Simulation summary

A two-dimensional crystal of Sc3BiSe2Te2S2 was studied in PBE+SOC (remark: doubtful: it includes the strain energy of another functional's geometry), where its formation energy per atom equals -1.20 eV per atom.
P substituting for S (next to 3 Mo) in SnMoS4 [P-6m2] (1 in 16) was studied in MS2 (remark: doubtful), where its net μ_spin per cell equals 0.042 μ_B and its highest spin moment of any atom equals 0.010 μ_B.
Within LDA, the ZrCu2P2(0001) surface [P-3m1] (18.3-Å-thick slab) is found to have an electron work function of 4.86 eV.
NbScO4 [Pc] was studied in PBEsol, where its formation energy per atom equals -3.19 eV per atom.
the WTi(001) surface [P21/m] (5.1-Å-thick slab) was studied in PBE (remark: doubtful: it includes the strain energy of another functional's geometry), where its γ_surf equals 2.62 J/m².
Within optB88-vdW, a two-dimensional crystal of NiClI [R3m] (number of layers: 1) is found to have a highest spin moment of any atom of 1.350 μ_B.
Within PET-OMat-S (machine-learned potential), InNi2ZrCd [Cmmm] is found to have a formation energy per atom of -0.22 eV per atom.
Within r2SCAN, the Heusler SnMgNi2(110) surface (8.6-Å-thick slab) is found to have a γ_surf of 1.09 J/m².
The (11-20) surface of BaYbPBr [R3m] (6.7 Å film) was studied in PBE (remark: 4f levels left out), where its EA equals 2.44 eV.
Within r2SCAN, neutral aluminum on the arsenic site (next to 1 Al and 3 Ga) in AlGa2As3 [P21] (24-atom cell, chemical potentials of the pure elements) is found to have a defect formation enthalpy ΔH_f of 2.98 eV.
the AlGaInN3(100) surface [P21] (9.8-Å-thick slab) was studied in PBE0@PBE, where its theoretical energy band gap equals 3.18 eV.
the alpha-quartz SiO2(0001) surface (5.5-Å-thick slab) was studied in PBEsol, where its EA equals 4.74 eV. Experimentally, SiO2 (phase not stated) has an electron affinity of 0.9 eV.
the GaInSb2(010) surface [Cm] (11.4-Å-thick slab) was studied in r2SCAN, where its γ_surf equals 0.32 J/m².
Within LDA (VWN), ZrHfS4 [C2/m] is found to have a theoretical minimum direct energy gap of 0.578 eV.
A bismuth-for-tin substitution in SnSiO4 [P-421m] (1 in every 4 substituted) was studied in revPBE (remark: doubtful: it includes the strain energy of another functional's geometry), where its substitution energy equals 3.16 eV.
A two-dimensional crystal of NbCrSe4 [Pmn21] (number of layers: 1) was studied in PBE (remark: doubtful: it includes the strain energy of another functional's geometry), where its formation energy per atom equals -0.68 eV per atom.